We ran r²SCAN+U shifted to the HSE06 gap on CoFeF4 (Pnc2, No. 30) and found that its index of refraction along a at a wavelength of 589 nm is 1.57, its refractive index at 589 nm for light polarized along b is 1.54 and its n (E ∥ c, λ = 589 nm) is 1.57. We ran r²SCAN shifted to the HSE06 gap on Li2Hg(HF2)F4 (C2/m) and found that its index of refraction at 589 nm along a principal axis tilted 28° from a is 1.46, its refractive index at 589 nm for light polarized along b is 2.79 and its principal refractive index at 589 nm (axis inclined 34° to c) is 3.08. We ran r²SCAN shifted to the HSE06 gap on MnSc3Se6 (R-3, No. 148) and found that its refractive index perpendicular to the c axis at 589 nm is 2.97 and its n (E ∥ c, λ = 589 nm) is 3.21. When Ag3Sc3TiS8 (R-3m, No. 166) is calculated with r²SCAN shifted to the HSE06 gap, the refractive index perpendicular to the c axis at 589 nm is 3.50 and the n (E ∥ c, λ = 589 nm) is 3.34.